Dy4Ir7Sb6 (Im-3m) by PBE -> ρ_calc 13.32 g/cm3, energy relative to competing phases 51 meV/atom, electronic density of states at the Fermi level N(E_F) 0.39 per eV per atom
cubic FeNi8S8 (Fm-3m) by r²SCAN -> ρ_calc 5.20 g/cm3, energy relative to competing phases 20 meV/atom, cohesive energy E_c 4.31 eV atom⁻¹, electronic density of states at the Fermi level N(E_F) 0.67 per eV per atom
triclinic CaNiO6Se2 (P-1) by r²SCAN+U -> ρ_calc 4.03 g/cm3
trigonal Ga2I6Zr (P-31m) by rev-vdW-DF2 -> ρ_calc 4.72 g/cm3, energy relative to competing phases 65 meV/atom
rhombohedral HfP2Sr (R-3m) by r²SCAN -> ρ_calc 6.00 g/cm3, energy relative to competing phases -55 meV/atom, electronic density of states at the Fermi level N(E_F) 0.09 per eV per atom
Cs2LiInF6 (R-3m) by r²SCAN -> ρ_calc 4.93 g/cm3, cohesive energy E_c 4.07 eV atom⁻¹
orthorhombic Rb2S2Te (Pmmn) by r²SCAN+rVV10 -> ρ_calc 3.83 g/cm3, cohesive energy E_c 3.04 eV atom⁻¹
hexagonal Hf4TiZr (P-6m2) by r²SCAN -> ρ_calc 11.00 g/cm3, energy relative to competing phases 30 meV/atom, cohesive energy E_c 5.95 eV atom⁻¹, electronic density of states at the Fermi level N(E_F) 0.67 per eV per atom